MgO (space group Fm-3m, No. 225), Pd_Mg defect, global-minimum configuration found for each charge state
functional: HSE06
remark: the supercell may bias an open shell's anisotropy; not checked against measurements
ε(+1/0) − E_VBM at ΔV/V = -1.5% (hydrostatic): 2.270 eV
ε(+1/0) − E_VBM at ΔV/V = +1.5% (hydrostatic): 2.206 eV
defect level (+1/0) above Ev with -2% biaxial strain in the (001) plane, in the energetically preferred orientation: 2.382 eV
defect level (+1/0) above Ev with +2% biaxial strain in the (001) plane, in the energetically preferred orientation: 2.225 eV
ε(+1/0) − E_VBM for the lowest-energy orientation under [110] uniaxial stress at -1% strain: 2.249 eV
ε(+1/0) − E_VBM for the lowest-energy orientation under [110] uniaxial stress at +1% strain: 2.194 eV